| Crystal | Symmetry | System | Theory | Remark | Result | observed |
|---|---|---|---|---|---|---|
| γ-zirconium monohydride (101) surface | P4_2/mmc | 10.8 Å film | r²SCAN | - | density of states within about 0.2 eV of the Fermi energy 0.662 states/eV per atom | - |
| Sc3MnAl3Si2 | P-62m | (10-10) surface, 5.7 Å film | r²SCAN | not the ground state | surface energy 1.57 J/m^2 | - |
| Ru5Pt | P-62m | - | PBEsol | - | density of states within about 0.4 eV of the Fermi energy 0.919 states/eV per atom | - |
| K2CuSb | Cmcm | - | SOGGA | - | G_VRH 9.10 GPa; Young's modulus E in the Hill approximation 23.69 GPa; ν_VRH 0.302; vL (polycrystal) 3.026 km/s; vt (polycrystal) 1.611 km/s; θD from elastic constants 170.2 K | - |
| LaPdGeN (100) surface | P4/nmm | 5.9 Å film | PET-MAD-S 1.6 (machine-learned potential) | - | surface energy 1.22 J/m^2 | - |
| Ga3Al4P2As5 | I-4m2 | Si_Al defect (next to 2 As and 2 P), 1 in 8 | r²SCAN+D3(BJ)-ATM | - | energy of substitution 2.09 eV | - |
| SnO (tin(II) oxide) | Pca2_1 | - | LDA | - | calculated band gap Eg 1.57 eV | SnO (P4/nmm): band gap = 0.7 eV |
| HfTiN2 | P-3m1 | (10-10) surface, 8.9 Å film | LDA | - | density of states within about 0.2 eV of the Fermi energy 0.390 states/eV per atom | - |
| CaYAgS3 (001) surface | P2_1/m | 8.8 Å film | HSEsol | doubtful: it includes the strain energy of another functional's geometry | surface energy 0.47 J/m^2 | - |
| Sc2BiS | R-3m | - | HLE17 | - | density of states within about 0.2 eV of the Fermi energy 0.619 states/eV per atom; average Fermi velocity 3.500 10⁵ m/s | - |
| zinc-blende indium monoarsenide | - | Re_In defect, 12.5% Re | r²SCAN | - | length of lattice vector a 6.054 Å; average nearest-neighbor distance at the 4-coordinate dopant site 2.426 Å | - |
| FeCoGa | I4mm | - | HSE12s | - | density of states within about 0.4 eV of the Fermi energy 0.387 states/eV per atom; spin polarization P close to the Fermi level -50.32 %; max. atomic spin moment ms 3.307 μB | - |
| SnTiO3 (010) surface | P2_1/m | 3.7 Å film | MS1 | - | electron affinity 2.96 eV | - |
| FePt2Mn | Cmmm | - | MACE-MPA-0 (machine-learned potential) | - | G_VRH 78.57 GPa; Young's modulus E in the Hill approximation 208.5 GPa; C11 291.7 GPa; C12 135.5 GPa; C13 178.1 GPa; C33 237.5 GPa | - |
| Ag5Al | Cm | Sn substituting for Al, 1 in 6 | r²SCAN | - | length of lattice vector a 10.65 Å; b 2.935 Å; cell parameter along the c axis 6.837 Å; average nearest-neighbor distance at the 12-coordinate dopant site 2.928 Å; relative variation of the volume per atom 1.406 % | - |
| KScIn2Br6 | R3 | neutral V_Br defect (site 1 of 2), 30-atom cell | DSH | doubtful: a hybrid seldom loses a moment, so this one has probably kept a false state from its start | calculated largest gap near EF 2.589 eV; calculated E_LUMO − E_HOMO 0.000 eV; total spin moment ms of the cell 0.000 μB; max. atomic spin moment ms 0.000 μB | - |
| K2CuNiF6 | I4/mmm | Ba_K defect, 1 in 6 | SCAN+rVV10 | doubtful: it includes the strain energy of another functional's geometry | energy of substitution -3.32 eV | - |
| TaRu5Al4 | P4/mmm | neutral Ru_Ta defect, 40-atom cell | PBEsol | - | density of states within about 0.4 eV of the Fermi energy 0.676 states/eV per atom | - |
| Sc4Ni2GaGe4 | C2/m | - | SevenNet-0 (machine-learned potential) | - | ΔHf -0.81 eV/atom | - |
| CaLa2Te3 | P-3m1 | - | PBEsol | - | cell volume per atom 32.1 A^3/atom | - |
| YMnCo4 | F-43m | neutral Co-on-Y antisite, 24-atom cell | HISS | - | density of states within about 0.4 eV of the Fermi energy 0.262 states/eV per atom; spin polarization P close to the Fermi level -19.72 %; max. atomic spin moment ms 4.172 μB | - |
| CaAlGeO4F | C2/c | - | r²SCAN | - | hole effective mass (harmonic mean over directions) 2.453 m₀; G_VRH 64.29 GPa; Young's modulus E in the Hill approximation 164.5 GPa; ν_VRH 0.280; vL (polycrystal) 7.199 km/s; vt (polycrystal) 3.982 km/s | - |
| Cs2RbScAt6 | Fm-3m | neutral Sc interstitial, 30-atom cell, from the pure elements | r²SCAN | - | formation enthalpy 1.74 eV | - |
| Fe4PdNi7 | P-1 | neutral Pd_Fe defect (next to 3 Fe, 8 Ni and 1 Pd), 24-atom cell | r²SCAN | - | density of states within about 0.4 eV of the Fermi energy 0.785 states/eV per atom; spin polarization P close to the Fermi level -64.92 %; total spin moment ms of the cell 32.06 μB; max. atomic spin moment ms 3.149 μB | - |
| Na5InO4 (010) surface | Pmmn | 15.2 Å film | HSE06 | - | ionisation energy 4.44 eV | - |
| MgZn2SSe2 | Cm | - | PBEsol | - | G_VRH 23.87 GPa; Young's modulus E in the Hill approximation 63.47 GPa; ν_VRH 0.330; vL (polycrystal) 4.695 km/s; vt (polycrystal) 2.367 km/s; θD from elastic constants 280.2 K | - |
| ZrTaS2Te2 | P3m1 | V substituting for Ta, 1 in 4 | r²SCAN+rVV10 | - | energy of substitution -0.66 eV | - |
| CaFe2Si2 (101) surface | I4/mmm | 10.8 Å film | rMS-RPBEl | - | density of states within about 0.2 eV of the Fermi energy 0.332 states/eV per atom; spin polarization P close to the Fermi level 35.38 %; max. atomic spin moment ms 2.067 μB | - |
| Hf3TiS5Se3 | - | two-dimensional crystal | LDA | - | ionisation energy 5.90 eV | - |
| In2SnO5 | Cmcm | Ga_In defect, 1 in 8 | HSE06 | - | calculated largest gap near EF 3.089 eV; calculated E_LUMO − E_HOMO 3.089 eV | - |
| NbMo4 (010) surface | Fmmm | 6.7 Å film | N12 | doubtful: it includes the strain energy of another functional's geometry | surface energy 3.07 J/m^2 | - |
| Mg3ZnO4 | R3m | Ag substituting for Mg (site 2 of 6), 16.7% Ag | HSE06 | - | calculated E_LUMO − E_HOMO 1.771 eV; total spin moment ms of the cell 1 μB; max. atomic spin moment ms 0.410 μB | - |